{"compound": "beta-Ga2O3", "space_group": "No. 12", "system": "Va_O–Ca_Ga complex, charge 0, spin 1/2, on the O site with 3 Ga at a mean 1.91 Å and the Ga site with 6 O at a mean 2.00 Å, about C1 symmetry, nucleus: Ga with 3 O at 1.83 to 1.86 Å, with the most spin", "method": "HSE06 hybrid DFT", "remark": "this charge is never the stable one; the isotropic part lacks core polarization", "principal ⁶⁹Ga hyperfine value (smallest in size) [MHz]": 2171, "principal ⁶⁹Ga hyperfine value (middle in size) [MHz]": 2171, "principal ⁶⁹Ga hyperfine value (largest in size) [MHz]": 2418}